Simulation summary

Sc2SbS5 in P-1, triclinic was studied in r2SCAN+rVV10, where its calculated least direct gap equals 1.45 eV.
Within DFT-r2SCAN, the (111) facet of iridium trioxide (IrO3) in Fd-3m, cubic is found to have a surface energy of 0.61 J/m2.
Within AMSET (on r2SCAN's bands), SbI2Cl in Pnma, orthorhombic (light: 405, lifetime: 1, gap: HSE06, bands: semilocal) is found to have a mobility of electrons in the cell of 8.1 cm²/(V s) and a mobility of holes in the cell of 3.2 cm²/(V s).
Within derived from diffusion Monte Carlo on cohesion (with LDA's fixed nodes) and from the RPA on formation and cohesion (on r2SCAN's orbitals), alpha-aluminum oxide is found to have a shortfall of the RPA's cohesive energy of 0.31 eV per atom.
Within DFT-r2SCAN, Fe4Ir (321) in I4/m, tetragonal is found to have a work function of 4.19 eV.
Cu5InTe4 in P-1, triclinic was studied in r2SCAN+rVV10, where its formation energy equals -0.14 eV/atom.
ZrWSe4 in P21/m, monoclinic was studied in r2SCAN+rVV10, where its formation energy equals -0.96 eV/atom.
Within r2SCAN+U, Fe11O16 in R-3m, rhombohedral is found to have a net magnetic moment of 0.52 μB/atom.
BaCuFeF6 in P21/c, monoclinic was studied in r2SCAN+U, where its volume equals 14.4 Å³/atom.
Ni3TiO5 in P-1 was studied in r2SCAN+U, where its volume equals 9.8 Å³/atom.
Within DFT-r2SCAN, LiLaTc2O6 in R3, rhombohedral is found to have a formation energy of -2.29 eV/atom.
Within DFT-r2SCAN, LaGaO2 in P21, monoclinic is found to have a density of 6.03 g/cm³, an energy above competing phases of 65 meV/atom, a cohesive energy of 5.83 eV/atom and a states at Fermi level of 0.08 per eV per atom.
Within DFT-r2SCAN, Fe6CoRh5 (112) in Immm, orthorhombic is found to have a surface energy of 2.35 J/m2.
K2AuBi in Cmcm, orthorhombic was studied in HSE06 with spin-orbit coupling, where its share of Rashba's pattern in the conduction edge's spins in HSE06 equals 0.00 %, its valley splitting of the valence edge in HSE06 equals 0.000 meV and its excess of the least direct gap over the band gap with spin-orbit coupling in HSE06 equals 0.24 eV.
CrSn3P4 in P-1, triclinic was studied in the learned potential PET-OMATPES, at its own relaxed structure and not DFT's, where its volume in a learned potential, at its own relaxed structure equals 20.75 Å³ per atom, its formation energy in a learned potential, at its own relaxed structures equals -0.105 eV per atom and its energy above rivals in a learned potential, at its own relaxed structures equals 109 meV per atom.
Within DFT-r2SCAN, ReCoCu2AuGe in P21/m, monoclinic is found to have a calculated band gap of 0.00 eV.